Task: estimate the r2SCAN+SOC + Boltzmann transport with a constant relaxation time result for Mg₅In₂ [Ibam] (r2SCAN structure, axes c < a < b) (remark: the same calculation in r2SCAN missed its lab check on Hall coefficients for a constant mean free path).
Answer: ordinary R_H (B ∥ a, B → 0, 295 K) -1.73 ×10⁻¹⁰ m³/C, ordinary R_H (B ∥ b, B → 0, 295 K) -2.17 ×10⁻¹⁰ m³/C, low-field ordinary Hall coefficient R_H at 295 K for B ∥ c -0.147 ×10⁻¹⁰ m³/C and ordinary R_H at 295 K (low-field limit, directional average, negative if electron-like) -1.35 ×10⁻¹⁰ m³/C

Task: estimate the transition-state theory on r2SCAN+rVV10 result for the reaction RuCp2 → C10H9Ru* + H* (by C-H scission, on the surface's metal atoms; RuCp2 = bis(cyclopentadienyl)ruthenium) at a full inhibitor layer of pyridine (bound by pyridine → C5H4N* + ½ H2; 4.5 per nm²), less one molecule per cell, on bare TiN(100) (1.78 nm² cell, gas at 10 Pa) (remark: not checked against measurements; a higher saddle may lie on the way; assumes that the H is carried off; from a constrained structure, not a true saddle; other bonds change too; the inhibitors move aside, over an unknown barrier; with estimated vibrations).
Answer: log10 of the site-normalised net rate (s⁻¹) at 150 °C, parallel reactions not considered -31.0, log10 of the site-normalised net rate (s⁻¹) at 250 °C, parallel reactions not considered -25.0 and log10 of the site-normalised net rate (s⁻¹) at 350 °C, parallel reactions not considered -20.9

Q: What does hybrid DFT (HSE06) give for model 2 of the a-SiO₂/a-InGaZnO₄ interface with a nearby oxygen vacancy (2.9 Å into the amorphous SiO2 from interface 1, at a site bonded to 2 Si, Fermi level at the VBM of amorphous InGaZnO4, against O2 molecules) (remark: one site in one model; includes a wider rearrangement of the stack; the carrier is trapped on other atoms nearby; not checked against measurements)?
A: The formation energy of the defect with charge q = 0 is 3.11 eV.

Task: estimate the rev-vdW-DF2 result for the splitting of surface-bound BO into adsorbed boron and oxygen atoms on Al-terminated Al₃Ta(110).
Answer: transition-state B–O bond length for the bond being broken 2.36 Å, TS imaginary mode frequency with a frozen slab (absolute value) 149 cm-1, net Bader charge of the adsorbate at the transition state -3.27 e and ZPE difference between transition state and initial state -0.04 eV

Task: estimate the B2GP-PLYP-D3(BJ)//ωB97X-D3(BJ) result for the gas-phase dissociative electron attachment e⁻ + GaMe3(NMe3) → GaMe2(NMe3)⁻ + CH3 (remark: not checked against measurements).
Answer: 0 K thermochemical threshold energy 2.93 eV

Q: What does transition-state theory on r2SCAN+rVV10 give for the reaction AsH3 → AsH2* + H* (with the H going to the surface's O) on amorphous HfO₂ with 6.7 OH/nm² (1.19 nm² cell, gas at 10 Pa) (remark: this method missed its lab check on sticking probabilities; a by-product's leaving isn't counted; one patch of a glass that a learned potential made; other bonds change too; the product can fall back, so it assumes a further step that takes 1 s)?
A: The log10 of the site-normalised net rate (s⁻¹) at 150 °C, parallel reactions not considered is -14.2, the log10 of the site-normalised net rate (s⁻¹) at 250 °C, parallel reactions not considered is -13.8, the log10 of the site-normalised net rate (s⁻¹) at 350 °C, parallel reactions not considered is -13.4 and the log10 of the site-normalised net rate (s⁻¹) at 450 °C, parallel reactions not considered is -13.2.

Task: estimate the r2SCAN-D4//ωB97X-D3(BJ) result for formation of a rearranged HfCl₂(NiPr₂)⁺ ion via e⁻ + HfCl₃(NiPr₂) → HfCl₂(NiPr₂)⁺ + Cl + 2e⁻ in the gas phase (remark: not checked against measurements).
Answer: 0 K thermochemical threshold energy 11.48 eV

Task: estimate the r2SCAN+rVV10 result for the etch step CH2F2(g) → CH2F (on 1 N) + F (on 1 Si) (CH2F2 breaking its C-F bond) on clean β-Si₃N₄(0001) surface (1.50 nm² cell) (remark: not checked against measurements; the surface is metastable, as it has a lower form).
Answer: E_ads of the reactant (negative if bound) -1.14 eV and E_rxn (product minus isolated reactants) -3.44 eV

Task: estimate the r2SCAN+rVV10//rev-vdW-DF2 result for Si-terminated C49-TiSi₂(021) (lattice parameters a < c < b) covered with atomic carbon (1.36 nm² cell) (remark: not checked against measurements; the surface itself rearranges; lies above a mixture of thinner and denser layers in rev-vdW-DF2).
Answer: integral formation energy per adsorbate at 8.1 nm⁻², CH₄(g)/H₂(g) references 2.03 eV

Task: estimate the transition-state theory on r2SCAN+rVV10 result for SiHCl3 adsorbed on amorphous Si₂N₂O (1.7 NH₂/nm², 3.4 OH/nm², 3.4 NH/nm²) (1.18 nm² cell, gas at 10 Pa) (remark: not checked against measurements; includes a surface proton's move; one patch of a glass that a learned potential made; the slab has a lower form).
Answer: log10 of the equilibrium site occupancy (fraction of sites) by the intact molecule at 250 °C, neglecting reactions -9.8

Task: estimate the transition-state theory on optB88-vdW//r2SCAN+rVV10 result for pinacolborane adsorbed on bare W(110) (1.13 nm² cell) (remark: not checked against measurements).
Answer: Arrhenius activation energy E_a,des for desorption of the intact molecule, T = 250 °C 1.80 eV, log10 of the first-order rate constant for molecular desorption in s⁻¹ at 150 °C -3.7, log10 of the first-order rate constant for molecular desorption in s⁻¹ at 250 °C 0.4, log10 of the first-order rate constant for molecular desorption in s⁻¹ at 350 °C 3.2 and log10 of the first-order rate constant for molecular desorption in s⁻¹ at 450 °C 5.1

Task: estimate the transition-state theory on r2SCAN+rVV10 result for a single Mo adatom on Ta(110) with Ga in a quarter of its top layer (remark: not checked against measurements; the added element's arrangement is assumed; the prefactor is assumed, and may be tenfold off).
Answer: surface exchange rate per path for the adatom at 25 °C 6.3e-08 s⁻¹, surface exchange rate per path for the adatom at 100 °C 0.00063 s⁻¹, surface exchange rate per path for the adatom at 250 °C 23 s⁻¹ and surface exchange rate per path for the adatom at 400 °C 7900 s⁻¹